WSi2 [I4/mmm], Cu dissolved, rich limits set by the pure elements or spontaneous vacancies, ignoring other compounds | PBEsol on r2SCAN geometries (remark: not checked against measurements; may not be converged with the cell's size; this route is in doubt) | activation energy for interstitial diffusion at equilibrium under W-rich conditions, referenced to the most stable site 6.06 eV | activation energy for interstitial diffusion at equilibrium under Si-rich conditions, referenced to the most stable site 5.39 eV
MoSi2 [I4/mmm], Ru dissolved, rich limits set by the pure elements or spontaneous vacancies, ignoring other compounds | PBEsol on r2SCAN geometries (remark: not checked against measurements; may not be converged with the cell's size; this route is in doubt) | activation energy for interstitial diffusion at equilibrium under Mo-rich conditions, referenced to the most stable site 7.08 eV | activation energy for interstitial diffusion at equilibrium under Si-rich conditions, referenced to the most stable site 8.88 eV
TiSi2 [Fddd], Ta dissolved, rich limits set by the pure elements or spontaneous vacancies, ignoring other compounds | PBEsol on r2SCAN geometries (remark: not checked against measurements; a lower, disordered structure isn't counted; this route is in doubt) | activation energy for interstitial diffusion at equilibrium under Ti-rich conditions, referenced to the most stable site 4.38 eV | activation energy for interstitial diffusion at equilibrium under Si-rich conditions, referenced to the most stable site 6.39 eV